Calculated properties

With PET-OMAD-S (machine-learned potential), we obtain for In3Ga2PAs4(100) surface in Imm2 (d_slab = 6.3 Å) a specific surface energy of 0.61 J/m^2. Calculations on fcc lithium metal(001) surface (d_slab = 17.2 Å) with DFT-PBEsol yield a specific surface energy of 0.52 J/m^2. With DFT-PBEsol, we obtain for TiSiC2(11-20) surface in P63mc (d_slab = 4.8 Å) a specific surface energy of 2.31 J/m^2. With DFT-PBE, we obtain for Al5P3As2(11-20) surface in R3m (d_slab = 5.9 Å) a specific surface energy of 0.85 J/m^2. Calculations on CoCu(001) surface in P2/m (d_slab = 12.1 Å) with MEAM (force field) yield a specific surface energy of 1.41 J/m^2. Calculations on thortveitite-type indium disilicate(110) surface (d_slab = 5.2 Å) with PW91 (remark: doubtful: it includes the strain energy of another functional's geometry) yield a specific surface energy of 0.91 J/m^2. With DFT (LDA), we obtain for CaAl2Si2(11-20) surface in P-3m1 (d_slab = 4.2 Å) (remark: doubtful: it includes the strain energy of another functional's geometry) a specific surface energy of 1.01 J/m^2. With CHGNet 0.3.0 (machine-learned potential), we obtain for Rb2OsBr6(111) surface in Fm-3m (d_slab = 11.9 Å) a specific surface energy of 0.03 J/m^2. With DFT-PBEsol, we obtain for the (010) surface of WMoSi4 in Cmmm (7.9 Å film) (remark: doubtful: it includes the strain energy of another functional's geometry) a specific surface energy of 2.72 J/m^2. Calculations on FeNi3B2(110) surface in Fmm2 (d_slab = 7.2 Å) with PET-OMat-S (machine-learned potential) (remark: not the ground state) yield a specific surface energy of 2.32 J/m^2. Calculations on the (10-10) facet of indium bismuthide (InBi) in P63/mmc (d_slab = 7.2 Å) with DFT (LDA) (remark: doubtful: it includes the strain energy of another functional's geometry) yield a specific surface energy of 0.30 J/m^2. Calculations on body-centered cubic niobium metal(111) surface (d_slab = 5.6 Å) with rev-vdW-DF2 (remark: doubtful: it includes the strain energy of another functional's geometry) yield a specific surface energy of 2.63 J/m^2. Experiment gives Nb (Im-3m) a mean surface energy of 2.1 J/m² (high temperature, near melting point).